Calculated properties

A freestanding sheet of AlCrSe3 (space group Cmc21, orthorhombic) (2 layers) was studied in HSE06, where its calculated E_gap equals 1.34 eV.

Within PBEsol, Cu substituting for Mn (11-fold site) in Mn5FeGe3 (space group P63/mcm) (1 in 20) is found to have a lattice parameter a of 7.113 Å, a c-axis lattice parameter of 4.974 Å, a doped-site bond distance d_avg, averaged over the 11 nearest neighbours of 2.568 Å and a change in cell volume per atom of 0.108 %.

Within RS-DDH, O5Sc2Zn2 (space group R3m, rhombohedral) is found to have a calculated maximum gap around the Fermi energy of 4.922 eV and a calculated energy of the lowest unoccupied state relative to the highest occupied state of 4.922 eV.

Within PET-OMAD-S (machine-learned potential), Mo_Nb in niobium monosulfide (NbS) (space group P3m1, trigonal) (1 in 18) is found to have a substitutional energy of 1.26 eV.

Zn_In in GaInSeTe (space group P63mc, hexagonal) (1 in 8) was studied in r2SCAN+D3(BJ), where its lattice parameter a equals 4.047 Å, its c-axis lattice parameter equals 16.67 Å, its doped-site bond distance d_avg, averaged over the 4 nearest neighbours equals 2.478 Å and its change in cell volume per atom equals -2.242 %.

AuPdYZn5 (space group C2/m, monoclinic) was studied in N12 (remark: doubtful: it includes the strain energy of another functional's geometry), where its YAu2Zn5–YPd2Zn5 mixing energy (Immm endmembers as reference) equals -4.533 meV/atom.

AgLaSb2 (space group P4/nmm, tetragonal) was studied in PBEsol (remark: doubtful), where its density of electronic states g(E) within roughly 0.4 eV on either side of the Fermi level equals 0.287 states/eV per atom.

Within r2SCAN+rVV10, neutral Ir_Al (13-fold site) in Al4CoIr2 (space group R-3m, rhombohedral) (28-atom cell, from the pure elements) is found to have a ΔEf of 2.49 eV.